Computed values

An O atom (bonded to 2 In and 2 Zn; to 2 In and 1 Zn without the defect; 3.38 Å from the defect) at an O vacancy (charge 0; the missing O was bonded to 1 In, 1 Ga and 2 Zn; nearest metals In at 1.6 Å, Zn at 1.8 Å, Ga at 2.3 Å, Zn at 2.8 Å and Ga at 3.4 Å) in amorphous InGaZnO$_{4}$ quenched at 270 K/ps was studied in HSE06 on r2SCAN geometries (remark: such values missed their lab check; a learned potential made the glass), where its nuclear quadrupole coupling constant C_Q of ¹⁷O equals 3.11 MHz.